bare Si(100) in the p(2×2) buckled-dimer reconstruction, surface Si atom (bonded to 3 Si, and to Cl of the adsorbate; 0.3 Å below the adsorbate-free surface's top heavy atom) beside reacted HCl (split into Cl (on Si) and H (on Si)), coverage 0.85 per nm² | HSE06 ΔSCF on r2SCAN+rVV10 geometries (remark: other products may be lower) | binding energy E$_{b}$ of the silicon 2p3/2 level with respect to the vacuum level of the surface without adsorbates (calibrated to one measured line): 105.13 eV | ΔBE(Si 2p3/2) vs. the substrate peak: 0.83 eV